At the DFT (PBEsol) level, Rb2LuSbTe4 (P2/m) (remark: doubtful) shows a direction-averaged optical dielectric constant of 9.334 and a long-wavelength index of refraction (isotropic average) of 3.055. According to DFT (r2SCAN), Mg2PbS3 (P-3m1) has a lattice parameter a of 3.827 Å, a c of 9.660 Å, a crystallographic density D_x of 4.770 g/cc and a ⟨d_NN⟩ of 2.682 Å. At the PET-MAD-S 1.6 (machine-learned potential) level, SrCuGe (P63/mmc) shows a volume per atom of 23 A^3/atom. According to DFT (PBEsol), HfMoGe (Pnma) ((010) biaxial strain, ε = -1%) has a lowest zone-center optical phonon frequency (negative if imaginary) of 86.11 cm^-1.